With LAK on r2SCAN geometries, we obtain for an In atom (neighbours O at 2.03, 2.09, 2.17, 2.18 and 2.21 Å; nearest metal In at 3.12 Å; 2.29 Å from the defect) at an O vacancy (charge +1; the missing O was bonded to 3 In; nearest metals In at 2.1 Å, In at 2.3 Å, In at 2.4 Å, Ga at 3.6 Å and Zn at 3.7 Å) in low-density amorphous InGaZnO4 (5.53 g/cm³) (remark: a learned potential made the glass; this form is never the stable one in HSE06) a net s spin on the atom (in its PAW sphere) of 0.004 electrons, a net p spin on the atom (in its PAW sphere) of -0.001 electrons and a net d spin on the atom (in its PAW sphere) of 0.001 electrons.